Simulation summary

[r2SCAN+SOC] trigonal CaAu2AgZn2 (space group P-3m1), (11-20) face, 8.9 Å film (remark: doubtful): DOS near EF (about ±0.2 eV) = 0.406 states/eV per atom
[PET-OMat-S (machine-learned potential)] orthorhombic GaAlSb2 (space group C222), As on the Sb site, 1 in 16: substitution energy E_sub = -0.09 eV
[PBEsol] orthorhombic YGe2NbO6 (space group Amm2), (010) face, 6.2 Å film: surface energy per unit area = 0.61 J/m2
[PBEsol] Rh5Zn (space group P4/mmm) (remark: without LO-TO splitting): maximum zone-center phonon frequency (no LO-TO splitting) = 241 cm-1